Within r2SCAN, Sc5S3 (103) (space group Pnma, No. 62) is found to have an E_surf of 0.98 J/m².

Within r2SCAN, the (0001) surface of Ta2ZnC (space group P63/mmc) is found to have an E_surf of 1.96 J/m².

ZrPd6Au5 (001) (space group Cmmm, No. 65) was studied in r2SCAN, where its E_surf equals 1.38 J/m².

Within r²SCAN+rVV10, Ca3SnSe4 (0001) (space group R-3m, No. 166) is found to have an E_surf of 0.37 J/m².